Simulation summary

Q: What does HSE06 hybrid DFT give for Al2SSe2 [I41md] (-1.2% uniaxial strain along [110])?
A: The electron effective mass m* is 0.42 m_e.

Task: estimate the HSE06+D3 result for BrCl3Sn [Pmn2_1, no. 31] (at 2 GPa).
Answer: electron effective mass m* 0.65 m_e

Task: estimate the DFT-LDA result for BiBrPo [P3m1, no. 156] (+3% uniaxial strain along [11-20], other dimensions held).
Answer: electron effective mass m* 0.12 m_e

Task: estimate the HSE06 hybrid DFT result for RbSe4TlY2 [P-6m2, no. 187] (-1% biaxial strain in the (11-20) plane) (remark: doubtful).
Answer: electron effective mass m* 0.68 m_e